DFT results

According to DFT-HSE06, TiRh₂ (space group P2/m) has a density of states N(E) averaged over approximately E_F ± 0.4 eV of 0.464 states/eV per atom.
According to DFT-r2SCAN, InPd (space group Pm-3m) (remark: doubtful) has a density of states N(E) averaged over approximately E_F ± 0.4 eV of 0.346 states/eV per atom.
According to DFT-PBEsol, CoGe (space group Pnma) (using the CoSi cell parameters) has a density of states N(E) averaged over approximately E_F ± 0.4 eV of 0.574 states/eV per atom, a spin polarisation in the vicinity of the Fermi level of -5.74 % and a highest spin magnetic moment among all atomic sites of 0.149 μB.
According to DFT-HSE06, PdPt₃Al₈ (space group Pm-3m) (remark: doubtful) has a density of states N(E) averaged over approximately E_F ± 0.4 eV of 0.336 states/eV per atom.